DFT results

TS of the protolysis SiH₃N(CH₃)₂(g) + N₂H₄(g) → SiH₃NHNH₂(g) + HN(CH₃)₂(g), via the spin-singlet route | ωB97X-D3(BJ) | H-N distance (forming bond): 1.25 Å | H-N Mayer bond order (forming bond): 0.50
HCOOH* → HCOO* + H* on Mo(110) precovered with 8.9 Cl/nm², periodic surface cell of 1.12 square nanometres | rev-vdW-DF2 (remark: the layer rearranges into a higher form than its reference, and a lower one may exist) | O-H distance in the transition state (breaking bond): 1.28 Å | magnitude of the transition state's imaginary frequency (rigid slab): 1145 cm-1 | net Bader charge on the adsorbate in the transition state: -0.46 e | zero-point correction to the forward barrier: -0.15 eV
ScAl (Pm-3m, cubic), v(Al) | r²SCAN (remark: this method missed its lab check on diffusion in compounds) | effective formation energy (stoichiometric crystal at 300 °C): 0.94 eV
amorphous HfO2 with 6.7 OH per nm², reaction [C4H9O3P]H* + HfI4 → [C4H9O3P]HfI3* + HI at a full inhibitor layer of butylphosphonic acid (bound by BuPO3H2 + OH* → PC4H10O3* + H2O; 3.3 per nm²), less one molecule per cell,, 1.19 nm² cell | r²SCAN+rVV10 (remark: not checked against measurements; one patch of a glass that a learned potential made) | transition-state energy (relative to the separated reactants): -0.62 eV | activation barrier (from the adsorbed state): 0.90 eV | reaction energy (from the separated reactants to the adsorbed products): -1.94 eV | reaction energy (from the separated reactants to the separated products): -1.24 eV
aqueous [V(OH)(H2O)5]²⁺, octahedral, triplet | ωB97M-V/SMD//B3LYP-D4 with no outer waters | intrinsic atomic orbital charge on V: 1.49 e | mean intrinsic atomic orbital charge per water ligand: 0.19 e | intrinsic atomic orbital charge on the hydroxide ligand: -0.41 e | intrinsic atomic orbital charge on the most positive H: 0.450 e | spin population on V: 2.00
Hf₀.₅Zr₀.₅O₂:Ce (Pca2₁, Ce on 6.25% of cation sites), (001)-oriented film at +1% biaxial strain, single Hf₁₅Zr₁₅Ce₂O₆₄ special quasirandom structure | LDA (remark: not checked against measurements) | calculated band gap (counting any defect levels): 2.10 eV
CO adsorbed on bare hexagonal La2O3(0001), coverage 0.83 per nm², intact | ωB97M-V//r²SCAN+rVV10 | adsorption energy (negative if bound): -0.27 eV
reaction 1/2 [RhCl(PF3)2]2(g) + 1/10 Si2H6(g) → Rh(s) + 2 PF3(g) + 1/5 SiCl2(g) + 3/5 HCl(g) | ωB97M-V with measured sublimation enthalpies (remark: this method missed its lab check) | reaction enthalpy at 298 K: 0.52 eV
Ni adatom on free-standing monolayer InSe | HSE06 (remark: the same atoms are lower as another defect; a hybrid suits the metal reservoir poorly; not checked against measurements) | formation energy when neutral (from fcc Ni): 1.92 eV
indium gallium zinc oxide (P2/m, monoclinic), Si(Ga)–v(Zn) pair, Ga and Zn ordered in rows, charge 0, spin 1/2, about C1 symmetry, nucleus: Zn with 4 O at 1.97 to 1.99 Å, 1.99 Å from the atom with the most spin | HSE06 (remark: this charge is never the stable one; the isotropic part lacks core polarization) | isotropic ⁶⁷Zn hyperfine coupling a: -15.8 MHz | axial ⁶⁷Zn hyperfine coupling b (A∥ = a + 2b): -1.10 MHz
Pca2_1 Hf₀.₅Zr₀.₅O₂ (001) slab in vacuum (8 cation layers), c is the polar axis, cation planes alternate between Hf and Zr, top and bottom surfaces each gain 2 H₂O per cell (26 Å²), face names follow the as-cut polarization | r²SCAN+rVV10 (remark: not checked against measurements; the film left that phase as it relaxed, and what it became depends on the search) | change from the bulk in the spacing between cation layers 1 and 2 (counted from the polarization's positive face): 9.5 % | change from the bulk in the spacing between cation layers 2 and 3 (counted from the polarization's positive face): -7.4 % | change from the bulk in the spacing between cation layers 3 and 4 (counted from the polarization's positive face): 11.4 % | change from the bulk in the spacing between cation layers 4 and 5 (counted from the polarization's positive face): -8.1 % | change from the bulk in the spacing between cation layers 5 and 6 (counted from the polarization's positive face): 11.4 % | change from the bulk in the spacing between cation layers 6 and 7 (counted from the polarization's positive face): -7.4 %
GaN (P63mc) with Mg on 1.39% of the Ga sites (6.1×10²⁰ cm⁻³), periodic array of neutral dopants, at the undoped r2SCAN lattice, no spin-orbit coupling | LAK on r²SCAN geometries (remark: the same calculation in HSE06 missed its lab check) | calculated change in the band gap (undoped host with as many holes in jellium): 0.014 eV | rise of the absorption edge (undoped host with as many holes in jellium): 0.184 eV | optical effective mass (undoped host with as many holes in jellium): 1.49 m_e | unscreened plasma energy (undoped host with as many holes in jellium): 0.750 eV
decomposition of surface-bound CHNH to surface-bound CNH and hydrogen adatom on Ru(10-15) | optB88-vdW//rev-vdW-DF2 (remark: not checked against measurements) | reaction energy (each species adsorbed separately): -0.62 eV
gas-phase silylation Rh(acac)(cod) + SiH4 → Rh(SiH3)(cod) + Hacac, Hacac: acetylacetone (enol), acac: acetylacetonate, cod: 1,5-cyclooctadiene | r²SCAN-D4//ωB97X-D3(BJ) (remark: not checked against measurements) | reaction enthalpy at 298 K: 148.0 kJ/mol
wurtzite GaN (P63mc), Au on Ga's site, charge +1, 3 unpaired electrons, no free-carrier scattering, 1e20 defects/cm³, averaged over directions | r²SCAN + T-matrix and Boltzmann transport (remark: this method missed its lab check on dopants that give free carriers; the defect's scattering is probably a little low; leaves out scattering by the defect's spin or reorientation) | reduction of the lattice thermal conductivity at 300 K: 64 % | added thermal resistivity at 300 K: 7.4 m K/kW
the gas-phase dissociative electron attachment e⁻ + SiH(NsBu2) → Si(NsBu2) + H⁻ | ωB97M-V//ωB97X-D3(BJ) (remark: not checked against measurements) | thermochemical threshold energy at 0 K: 2.54 eV
ScNi2Si2 (I4/mmm), r2SCAN structure | HSE06 + Boltzmann transport with a constant mean free path (remark: the same calculation in r2SCAN missed its lab check) | ordinary weak-field Hall coefficient at 295 K (negative if electron-like) (field along a): 1.07 ×10⁻¹⁰ m³/C | ordinary weak-field Hall coefficient at 295 K (negative if electron-like) (field along c): -0.103 ×10⁻¹⁰ m³/C | ordinary weak-field Hall coefficient at 295 K (negative if electron-like) (averaged over directions): 0.679 ×10⁻¹⁰ m³/C
loss of one Cl atom from adsorbed SiCl₂OH to the surface, forming SiClOH* and Cl*, on Si-terminated WSi₂(112) in the tetragonal phase | RPBE//rev-vdW-DF2 (remark: not checked against measurements) | reaction energy (each species adsorbed separately): -0.46 eV
the gas-phase reaction RhCp(C4H6) → RhCp + butadiene, C4H6: butadiene | a collision-limit estimate on r²SCAN-D4//PBE0-D3(BJ) (remark: not checked against measurements) | log10 of an upper bound on the high-pressure rate constant in s⁻¹ (200 °C): -17.8 | log10 of an upper bound on the high-pressure rate constant in s⁻¹ (300 °C): -11.2 | log10 of an upper bound on the high-pressure rate constant in s⁻¹ (400 °C): -6.5
elemental silicon-I, Tcᵢ, charge 0, spin 1/2, about D2d symmetry, nucleus: Si with 4 Si at 2.33 to 2.36 Å, 4.78 Å from the atom with the most spin, mean of 4 alike | HSE06 (remark: sensitive to the k-mesh; the isotropic part lacks core polarization) | principal ²⁹Si hyperfine value (smallest in size): 5.99 MHz | principal ²⁹Si hyperfine value (middle in size): 6.28 MHz | principal ²⁹Si hyperfine value (largest in size): 6.79 MHz
reaction TiCpCl3* → TiCpCl2* + Cl* on Si-terminated C54-TiSi2(111) precovered with 18.4 Si per nm², periodic surface cell of 1.36 square nanometres | optB88-vdW//rev-vdW-DF2 (remark: the same calculation in rev-vdW-DF2 missed its lab check on clean surfaces' barriers; the surface itself rearranges; the layer rearranges into a lower form than its reference; an adsorbed state may be short-lived; the layer is metastable; only an estimate, as no saddle converged; a reactant or product has no intact minimum) | reverse activation barrier from the separately adsorbed products: 1.68 eV
gaseous TaCl4(OMe), name: tetrachloro(methoxo)tantalum | ωB97M-V//ωB97X-D3(BJ) | Ta 5d share of the extra electron's orbital in the relaxed anion: 68 % | Cl 3p share of the extra electron's orbital in the relaxed anion: 24 % | share of the extra electron's orbital in the relaxed anion that lies outside the free atoms' occupied shells: 8 % | root-mean-square radius of the extra electron's orbital in the relaxed anion: 1.7 Å
diamond-cubic Ge (Fd-3m), Cd on Ge's site, charge -2, no free-carrier scattering, 1e20 defects/cm³ | r²SCAN + T-matrix and Boltzmann transport (remark: this method missed its lab check on dopants that give free carriers) | mean phonon-defect scattering rate from the force-constant change alone (0.5 THz): 0.050 ns⁻¹ | mean phonon-defect scattering rate from the force-constant change alone (1 THz): 0.98 ns⁻¹ | mean phonon-defect scattering rate from the force-constant change alone (1.5 THz): 12 ns⁻¹ | mean phonon-defect scattering rate from the force-constant change alone (2 THz): 130 ns⁻¹ | mean phonon-defect scattering rate from the force-constant change alone (3 THz): 56 ns⁻¹ | mean phonon-defect scattering rate from the force-constant change alone (4 THz): 8.1 ns⁻¹
SiMe3Cl adsorbed on bare bixbyite Y2O3(111), molecular adsorption, coverage 0.52 nm⁻² | r²SCAN+rVV10 (remark: not checked against measurements; at best metastable, as a reacted form is lower in r2SCAN+rVV10) | adsorption energy (negative if bound): -1.08 eV